crystal, system, functional, remark, mean phonon-defect scattering rate τ⁻¹ at a frequency of 2 THz [ns⁻¹], mean phonon-defect scattering rate τ⁻¹ at a frequency of 3 THz [ns⁻¹], mean phonon-defect scattering rate τ⁻¹ at a frequency of 4 THz [ns⁻¹], mean phonon-defect scattering rate τ⁻¹ at a frequency of 6 THz [ns⁻¹], mean phonon-defect scattering rate τ⁻¹ at a frequency of 8 THz [ns⁻¹], mean phonon-defect scattering rate τ⁻¹ at a frequency of 12 THz [ns⁻¹]
4H-SiC, "Cu at an interstitial site (Cu(i)), 4H, q = +1, without phonon-carrier scattering, n_def = 1×10²⁰ cm⁻³", HSE06 (partly with r²SCAN force constants) + T-matrix and Boltzmann transport, "the same calculation in r2SCAN missed its lab check on dopants that give free carriers; the defect's scattering is probably a little low; from a small supercell, whose images affect the defect strongly", 0.60, 5.4, 57, 150, 63, 81